When In₃S₄ (Fd3̄m, No. 227) is calculated with PET-MAD-S 1.6 (machine-learned potential), the formation energy from the elements is -0.71 eV/atom. We ran r2SCAN+SOC on TaHfSi (P4/nmm, No. 129) and found that its formation energy from the elements is -0.70 eV/atom. We ran HSE06 on In₂AgNi₂ (P3̄m1, No. 164) (remark: doubtful: it includes the strain energy of another functional's geometry) and found that its formation energy from the elements is -0.06 eV/atom. We ran BEEF-vdW on CuAuGe₄P₄ (P2/c, No. 13) (remark: doubtful: it includes the strain energy of another functional's geometry) and found that its formation energy from the elements is 0.18 eV/atom. When ZrNa₂Cl₆ (R3̄, No. 148) is calculated with LDA (remark: doubtful: it includes the strain energy of another functional's geometry), the formation energy from the elements is -2.02 eV/atom. In experiments on ZrNa2Cl6 (P-3m1), the formation enthalpy is -2.113 eV/atom (298 K). We ran LDA on SnGeSSe₃ (P3m1, No. 156) (remark: doubtful: it includes the strain energy of another functional's geometry) and found that its formation energy from the elements is -0.25 eV/atom. When La3CuGeS7 (P63) is calculated with r2SCAN, the formation energy from the elements is -1.83 eV/atom. When InV₅BC (Imm2, No. 44) is calculated with r2SCAN+D3(BJ), the formation energy from the elements is -0.31 eV/atom. When In₄Ni₂MgCa (Amm2, No. 38) is calculated with PBEsol, the formation energy from the elements is -0.29 eV/atom. We ran LDA on a sheet of In₄Se₃S (remark: doubtful: it includes the strain energy of another functional's geometry) and found that its formation energy from the elements is -0.46 eV/atom. We ran PBEsol on BeAg2SiTe3Se (P1) and found that its formation energy from the elements is -0.17 eV/atom. When TaRu3Ge2 (P4/mmm) is calculated with PET-OMAD-S (machine-learned potential), the formation energy from the elements is -0.33 eV/atom.